Relaxed structures from a DFT study of the gas-phase protolysis Mo(N(CH3)2)4 + N2H4 → Mo(N(CH3)2)3(NH2NH) + HN(CH3)2

They can include metastable forms and fragments. Learned potentials proposed many of the starting structures.

A free molecule (6 C, 21 H, 1 Mo and 5 N atoms, singlet), relaxed in ωB97X-D3(BJ):
33
pbc="F F F"
Mo -0.024 0.434 -0.271
C 2.874 0.641 0.302
H 3.56 0.075 0.963
H 3.296 1.656 0.173
H 2.863 0.148 -0.682
N 1.53 0.678 0.854
C 1.502 1.353 2.141
H 1.907 2.382 2.074
H 0.47 1.414 2.517
H 2.111 0.811 2.891
C -0.338 -1.405 -2.683
H 0.41 -1.672 -3.456
H -0.907 -0.541 -3.051
H -1.04 -2.26 -2.598
N 0.301 -1.101 -1.419
C 1.032 -2.249 -0.905
H 0.374 -3.131 -0.771
H 1.484 -2.008 0.069
H 1.847 -2.547 -1.593
C -1.227 -0.804 2.148
H -1.681 -0.344 3.049
H -1.656 -1.821 2.049
H -0.147 -0.908 2.326
N -1.47 0 0.959
C -2.891 0.064 0.672
H -3.448 0.555 1.495
H -3.332 -0.944 0.538
H -3.078 0.632 -0.251
N 0.069 2.235 -1.152
H -0.128 3.084 -0.628
N -1.156 1.7 -1.683
H -1.119 1.676 -2.696
H -1.988 2.195 -1.382

A free molecule (6 C, 21 H, 1 Mo and 5 N atoms, triplet), relaxed in ωB97X-D3(BJ):
33
pbc="F F F"
Mo 0.395 0.417 0.21
C 0.803 -2.594 0.647
H 0.05 -2.404 1.42
H 1.675 -3.079 1.13
H 0.387 -3.319 -0.081
N 1.194 -1.352 0.009
C 2.286 -1.545 -0.926
H 2.011 -2.252 -1.734
H 3.189 -1.95 -0.427
H 2.564 -0.591 -1.403
C -2.172 -1.084 0.902
H -3.194 -0.65 0.892
H -2.213 -1.971 1.57
H -1.954 -1.446 -0.115
N -1.178 -0.128 1.323
C -1.407 0.364 2.66
H -2.391 0.87 2.755
H -1.391 -0.451 3.415
H -0.632 1.093 2.943
C 0.102 1.387 -2.56
H 1.187 1.237 -2.436
H -0.059 2.439 -2.871
H -0.228 0.742 -3.398
N -0.604 1.072 -1.333
C -2.035 1.258 -1.469
H -2.476 0.551 -2.201
H -2.531 1.114 -0.501
H -2.267 2.282 -1.823
N 1.412 1.735 1.24
H 1.626 2.334 2.023
N 2.295 1.784 0.132
H 2.32 2.684 -0.334
H 3.233 1.457 0.342

The products' complex (8 C, 28 H, 1 Mo and 6 N atoms, singlet), relaxed in ωB97X-D3(BJ):
43
pbc="F F F"
Mo 0.121 -0.293 0.205
C -0.39 -2.423 -1.732
H 0.506 -2.79 -1.209
H -0.247 -2.606 -2.815
H -1.252 -3.033 -1.394
N -0.586 -1.012 -1.459
C -1.736 -0.454 -2.131
H -1.627 -0.49 -3.233
H -2.668 -1.001 -1.878
H -1.876 0.597 -1.84
C 0.818 1.647 -2.556
H 1.587 2.18 -3.147
H -0.073 2.292 -2.504
H 0.543 0.721 -3.077
N 1.288 1.318 -1.213
C 1.842 2.488 -0.526
H 2.142 2.205 0.493
H 1.086 3.279 -0.45
H 2.719 2.9 -1.06
C -2.107 -1.576 1.658
H -2.34 -1.55 2.741
H -2.556 -0.682 1.197
H -2.611 -2.469 1.237
N -0.674 -1.6 1.415
C -0.072 -2.759 2.039
H -0.555 -3.7 1.703
H 0.995 -2.837 1.787
H -0.165 -2.728 3.144
C -1.202 2.445 0.477
H -0.755 3.389 0.849
H -2.29 2.505 0.683
H -1.073 2.407 -0.612
N -0.625 1.277 1.101
C -0.749 1.341 2.548
H -0.215 2.221 2.96
H -0.331 0.437 3.012
H -1.809 1.426 2.861
N 1.98 -0.813 0.56
H 2.195 -1.407 1.354
H 2.071 0.666 -1.287
N 3.194 -0.389 -0.073
H 3.804 0.075 0.595
H 3.693 -1.202 -0.423

The reactants' complex (8 C, 28 H, 1 Mo and 6 N atoms, singlet), relaxed in ωB97X-D3(BJ):
43
pbc="F F F"
Mo -0.025 -0.056 0.013
C 0.086 -1.439 -2.595
H 1.119 -1.474 -2.22
H 0.106 -0.979 -3.603
H -0.266 -2.482 -2.72
N -0.771 -0.694 -1.681
C -2.141 -0.709 -2.159
H -2.183 -0.35 -3.206
H -2.584 -1.729 -2.163
H -2.777 -0.042 -1.562
C 2.048 1.083 -1.842
H 2.826 0.521 -2.397
H 2.423 2.118 -1.719
H 1.143 1.119 -2.464
N 1.758 0.46 -0.562
C 2.914 0.502 0.317
H 2.657 0.096 1.306
H 3.288 1.535 0.456
H 3.754 -0.093 -0.093
C -0.221 -1.87 2.539
H 0.528 -2.122 3.314
H -0.828 -1.054 2.961
H -0.86 -2.771 2.416
N 0.439 -1.454 1.319
C 1.496 -2.398 0.977
H 1.101 -3.426 0.854
H 1.98 -2.11 0.033
H 2.279 -2.44 1.76
C -0.732 2.764 -0.329
H 0.233 3.219 -0.633
H -1.381 3.582 0.04
H -1.209 2.34 -1.226
N -0.56 1.73 0.677
C 0.134 2.22 1.854
H 1.114 2.677 1.604
H 0.319 1.391 2.556
H -0.462 2.986 2.387
N -2.284 -0.6 0.77
H -2.647 -1.298 0.131
H -2.227 -1.025 1.686
N -3.164 0.522 0.759
H -3.866 0.435 1.487
H -2.555 1.317 0.955
